Simulation summary

Task: estimate the hybrid DFT (HSE06) result for Cu2MgCl4 (Aem2) (at 2 GPa).
Answer: calculated band gap 3.01 eV

Task: estimate the hybrid DFT (HSE06) result for Pb2Zn3SeTe4 (I4mm).
Answer: calculated band gap 0.00 eV

Q: What does DFT (r2SCAN) give for SnGeSi10 (P3m1)?
A: The mean atomic volume is 21.4 Å3/atom.

Q: What does AM05 give for ScHf2NbO8 (I-4m2) (using the AlHf2NbO8 cell parameters)?
A: The conduction-band effective mass is 1.08 mₑ.

Task: estimate the DFT (LDA) result for B2PN (Amm2).
Answer: conduction-band effective mass 0.41 mₑ

Q: What does DFT (r2SCAN) give for Mg4Zn3CdSe8 (C2)?
A: The formation energy from the elements is -1.13 eV/atom.

Q: What does DFT (r2SCAN) give for Ag2CuAl3 (P4/mmm) (on the lattice of Rh2CuAl3)?
A: The calculated band gap is 0.00 eV.

Task: estimate the DFT (LDA) result for Hf2SnS4Se2 (P3m1).
Answer: absorption edge at α = 10 μm⁻¹ 1.676 eV, reflectance at 589 nm 40.78 %, n at 589 nm 3.901, extinction coefficient at 589 nm 1.526, n at 193 nm 2.007 and extinction coefficient at 193 nm 2.576

Task: estimate the DFT (PBEsol) result for tetragonal cesium superoxide (biaxially strained by +2.4% in the (001) plane, cell otherwise fixed) (remark: doubtful: the average over energy may be far from the value at the Fermi level itself, and can even change the other way).
Answer: electronic DOS in a window of about ±0.2 eV centered on the Fermi energy 2.228 states/eV per atom

Q: What does DFT (r2SCAN) give for AgInSn (R3m)?
A: The electronic DOS in a window of about ±0.2 eV centered on the Fermi energy is 0.412 states/eV per atom and the mean magnitude of the group velocity on the Fermi surface is 10.80 10⁵ m/s.

Task: estimate the MS-PBEl result for Ba3RuO5 (Immm).
Answer: calculated band gap 0.00 eV

Q: What does PBEsol+D3(BJ) give for simple cubic antimony?
A: The electronic DOS in a window of about ±0.2 eV centered on the Fermi energy is 0.472 states/eV per atom and the mean magnitude of the group velocity on the Fermi surface is 16.05 10⁵ m/s.

Q: What does PBEsol+D3(BJ) give for orthorhombic ZnGeN2 (Pna21) (-1% uniaxial strain along [001])?
A: The conduction-band effective mass is 0.18 mₑ.

Q: What does DFT (LDA) give for Nb2ZnAl3 (R-3m)?
A: The electronic DOS in a window of about ±0.2 eV centered on the Fermi energy is 0.291 states/eV per atom.

Q: What does hybrid DFT (HSE06) give for Na2ThAs2 (P-3m1) (using the Na2ThP2 cell parameters)?
A: The mean distance to the closest neighbouring atom is 2.853 Å and the average of the 7 shortest interatomic distances from the As site is 2.910 Å.

Q: What does GLLB-SC give for Ta2MoO8 (Cmm2) (at p = 15 GPa)?
A: The calculated lowest direct bandgap is 3.313 eV.